Simulation summary

crystal & case & functional & remark & result \\
\hline
initially bare Al(111), after adsorbing 10.9 H per nm² & reaction 1/2 H2(g) → H(surface), 0.83 nm² cell & r²SCAN+rVV10 & this method missed its lab check; a rebuilt layer, which a real surface needn't reach & average reaction energy from zero to this coverage 0.08 eV; mean ΔE_rxn from 7.3 nm⁻² up to this coverage 0.05 eV \\
initially clean Mo(110) after adsorption of 14.3 S atoms per nm² & reaction S(g) → S(surface), 0.84 nm^2 surface supercell & r²SCAN+rVV10 & this method missed its lab check; a rebuilt layer, which a real surface needn't reach & average reaction energy from zero to this coverage -5.09 eV \\
initially bare GaN(10-10) surface at HF coverage of 4.1 nm⁻² & reaction HF(g) → HF(surface, split or whole), 0.99 nm^2 surface supercell & rev-vdW-DF2//r²SCAN+rVV10 & not checked against measurements & average reaction energy from zero to this coverage -2.67 eV; mean ΔE_rxn from 3.0 nm⁻² up to this coverage -2.80 eV \\
initially bare Si0.5Ge0.5(100), with buckled dimers (p(2×2)), after adsorbing 16.3 F per nm² & reaction 1/2 F2(g) → F(surface), 1.23 nm² cell & HSE06//r²SCAN+rVV10 & r2SCAN+rVV10 missed its lab check on metals; a rebuilt layer, which a real surface needn't reach; one random arrangement of the alloy & average reaction energy from zero to this coverage -4.24 eV; mean ΔE_rxn from 13.1 nm⁻² up to this coverage -4.10 eV \\